Computed values

When holes in Sn<sub>2</sub>SiS<sub>4</sub> [P2<sub>1</sub>/c, monoclinic] is calculated with r2SCAN + spin-orbit coupling, the peak relaxation-time-normalized power factor at 300 K is 13 ×10¹⁰ W/(m K² s), the peak relaxation-time-normalized power factor at 600 K is 20 ×10¹⁰ W/(m K² s) and the peak relaxation-time-normalized power factor at 900 K is 23 ×10¹⁰ W/(m K² s).

When SrCrIrO<sub>6</sub> (strontium chromium iridium oxide) [P312, trigonal] is calculated with r2SCAN+U and HSE06, the max. longitudinal piezo coefficient e is 0.19 C/m², the maximum longitudinal piezoelectric strain coefficient is 1.3 pC/N, the maximum shear piezoelectric charge constant is 3.3 pC/N, the magnitude of the hydrostatic piezoelectric coefficient d<sub>h</sub> is 0.0 pC/N, the highest longitudinal piezoelectric coefficient g is 9.4 mV m/N and the max. thickness-mode k² is 0.1 %.